{"compound": "CdRhF6", "space_group": "R-3, no. 148", "method": "r2SCAN", "cell parameter a [Å]": 5.125, "lattice constant c [Å]": 14.45, "density ρ [g cm⁻³]": 4.993, "average nearest-neighbor distance [Å]": 1.956}
{"compound": "AgInSO5", "space_group": "C2/c, no. 15", "method": "r2SCAN", "cell parameter a [Å]": 7.246, "b lattice parameter [Å]": 8.997, "lattice constant c [Å]": 7.270, "density ρ [g cm⁻³]": 5.217, "average nearest-neighbor distance [Å]": 1.698, "angle β between the conventional lattice vectors a and c [deg]": 115.9}